We ran PBEsol on Bi adatom at a close-packed Rh(100) step and found that its nearest-neighbor Rh distance at the step foot is 2.75 Å, its Bader partial charge at the base of the step is 0.48 e and its absolute Hirshfeld spin magnetic moment at the base of the step is 0.00 Bohr magnetons.